Task: estimate the DFT-r2SCAN result for AgBOF2 [P21/c].
Answer: mean electron effective mass 0.59 m_e

Q: What does DFT-r2SCAN give for La2Ir4GaSn3 [P-4m2]?
A: The states at Fermi level with spin-orbit coupling is 0.55 per eV per atom.

Q: What does DFT-r2SCAN give for CaYPd2In4 [Amm2]?
A: The field gradient Vzz (Ca) is 2.06 ×10²¹ V/m², the field gradient's asymmetry (Ca) is 0.85, the quadrupole coupling size (Ca) is 2.03 MHz, the highest NQR line (Ca) is 0.402 MHz, the field gradient Vzz (Y) is 6.64 ×10²¹ V/m² and the field gradient's asymmetry (Y) is 0.78.

Task: estimate the r2SCAN shifted to the HSE06 gap result for Tc2O3F2 [P-1].
Answer: refractive index at 589 nm (at 40° from c) 2.55, refractive index at 589 nm (at 47° from a) 2.76 and refractive index at 589 nm (at 42° from b) 3.78

Task: estimate the r2SCAN+rVV10 result for MgGeS3 [C2/m].
Answer: volume 22 Å³/atom

Q: What does DFT-r2SCAN give for Ti6TaFe5 [Immm]?
A: The formation energy is -0.1 eV/atom.

Q: What does DFT-r2SCAN give for Ba2VN3 [Cmce]?
A: The distance to the next valence band is 0.07 eV.

Task: estimate the r2SCAN+rVV10 result for Sn5S2Br6 [C2/m].
Answer: formation energy -0.7 eV/atom

Q: What does r2SCAN+U give for NaW7O17(PO4)2 [P1]?
A: The formation energy is -2.3 eV/atom.

Task: estimate the r2SCAN shifted to the HSE06 gap result for BaPb(CO3)2 [C2/c].
Answer: onset of direct absorption at 1 per μm 6.00 eV, calculated onset above band gap 0.10 eV, onset of direct absorption at 10 per μm 6.19 eV, direct absorption at 589 nm 0.00 per μm and efficiency of an ideal solar cell 0.5 μm thick by direct absorption 0.0 %

Q: What does r2SCAN+U shifted to the HSE06 gap give for LiPuVF6 [P-31c]?
A: The refractive index at 589 nm (across c) is 1.68 and the refractive index at 589 nm (along c) is 1.75.

Q: What does r2SCAN+rVV10 give for Ba2Sr4As3O2 [I4/mmm]?
A: The bulk modulus is 47 GPa.

Task: estimate the r2SCAN+U result for CaNi2O4 [Pbcm].
Answer: bulk modulus 147 GPa

Q: What does r2SCAN with spin–orbit coupling give for zircon (ZrSiO4)?
A: The valence spin splitting is 0.00 meV, the valence spin splitting coefficient α is 0.00 eV Å, the conduction spin splitting is 0.00 meV and the conduction spin splitting coefficient α is 0.00 eV Å.

Q: What does DFT-r2SCAN give for K2TiO2S [C2/c]?
A: The electrons per atom (filled shells, S 3p) is 5.0 and the band centre from the valence band top (filled shells, S 3p) is -0.99 eV.

Q: What does DFT-r2SCAN give for MoZnAl2 [I4/mmm]?
A: The formation energy is -0.3 eV/atom.

Task: estimate the DFT-r2SCAN result for YC2 [C2/m].
Answer: mean interband ε2 from 800 to 2500 nm 21

Q: What does DFT-r2SCAN give for ScNi4Ir [F-43m]?
A: The states at the Fermi level is 1.13 per eV per atom.

Task: estimate the r2SCAN+rVV10 result for Rb2MgU2S6 [C2/m].
Answer: net magnetic moment 0.4 μB/atom

Q: What does DFT-r2SCAN give for Mg2PdCuGa4 [Amm2]?
A: The elastic constant (C44) is 31.6 GPa, the elastic constant (C55) is 52.6 GPa and the elastic constant (C66) is 50.0 GPa.

Task: estimate the DFT-HSE06 result for NaGaUO5 [C2/c].
Answer: calculated band gap 3.9 eV

Task: estimate the DFT-r2SCAN result for the Mössbauer signal from 193Ir nuclei in LaIrF6 [Fm-3m].
Answer: isomer shift against Ir metal (Ir) -3.25 mm/s and quadrupole splitting (Ir) 0.00 mm/s

Q: What does DFT-r2SCAN give for Ti2Mn3Ru [P63/mmc]?
A: The volume is 14 Å³/atom.

Q: What does r2SCAN+rVV10 shifted to the HSE06 gap give for KCuPu2Cl8 [P-1]?
A: The refractive index at long wavelengths is 1.81, the electronic permittivity is 3.26, the refractive index at 589 nm is 1.85, the birefringence at long wavelengths is 0.058, the birefringence at 589 nm is 0.073 and the Abbe number is 17.